Computed values

Within optB88-vdW//rev-vdW-DF2, SiH3CH3 adsorbed on Ni-terminated δ-Ni2Si(100) (axes b < a < c) precovered with 5.7 CO per nm² (1.05 nm² cell) (remark: the same calculation in rev-vdW-DF2 missed its lab check on clean surfaces; the layer rearranges into a higher form than its reference, and a lower one may exist) is found to have an adsorption energy E_ads (negative = bound) of -1.34 eV.
Within optB88-vdW//rev-vdW-DF2, adsorbed CH3C(O)CHCCH2 on Al/Ru-terminated RuAl(110) (remark: the same calculation in rev-vdW-DF2 missed its lab check) is found to have an adsorption energy E_ads (negative = bound) of -3.17 eV and an E_form (ref. CH4(g), H2O(g), H2(g)) of 3.97 eV.
NH3 adsorbed on I-precovered Mo(110) with 6.2 I atoms per nm² (1.12 nm² surface supercell) was studied in rev-vdW-DF2 (remark: this method missed its lab check on clean surfaces), where its adsorption energy E_ads (negative = bound) equals -0.88 eV and its weakening of adsorption relative to the clean surface (positive if weaker) equals 0.23 eV.
Cu(hfac)(vtms) adsorbed on Al-terminated θ-CuAl2(001) precovered with 1.6 CH3CH(CH2)CH3 per nm² (1.83 nm² cell, hfac: hexafluoroacetylacetonate, vtms: vinyltrimethylsilane, SiC5H12) was studied in optB88-vdW//rev-vdW-DF2 (remark: the same calculation in rev-vdW-DF2 missed its lab check on clean surfaces; the layer has a lower arrangement that the search missed), where its adsorption energy E_ads (negative = bound) equals -4.09 eV.
Within rev-vdW-DF2//r2SCAN+rVV10, C2H4 on fluorinated anatase TiO2(101) (5.2 terminal and 5.2 bridging F per nm²) (non-dissociative adsorption, θ = 0.86 nm⁻²) (remark: not checked against measurements) is found to have an adsorption energy (negative if bound) of -0.18 eV.
Si2Cl6 adsorbed on the Si-terminated TaSi2(10-12) surface pre-covered by 7.9 Cl nm⁻² (1.53 nm² surface supercell) was studied in optB88-vdW//rev-vdW-DF2 (remark: the same calculation in rev-vdW-DF2 missed its lab check on clean surfaces; the surface itself rearranges; the layer rearranges into a lower form than its reference; an adsorbed state may be short-lived; may include a further rebuilding of the surface), where its adsorption energy E_ads (negative = bound) equals -0.58 eV and its weakening of adsorption relative to the clean surface (positive if weaker) equals 0.09 eV.
Within optB88-vdW//rev-vdW-DF2, adsorbed NH3 on Ru(0001) bearing 1.3 preadsorbed 1,5-cyclooctadiene (cod) molecules per nm² (1.59 nm² cell, cod: 1,5-cyclooctadiene) (remark: the same calculation in rev-vdW-DF2 missed its lab check on clean surfaces) is found to have an adsorption energy E_ads (negative = bound) of -0.96 eV.
Rh(CH2CHCH2)3* on CO-precovered Rh(211), 7.3 CO nm⁻² (1.78 nm² surface supercell) was studied in r2SCAN+rVV10//rev-vdW-DF2 (remark: the same calculation in rev-vdW-DF2 missed its lab check on clean surfaces; an adsorbed state may be short-lived; the slab's lower magnetic state isn't used), where its adsorption energy E_ads (negative = bound) equals -3.25 eV.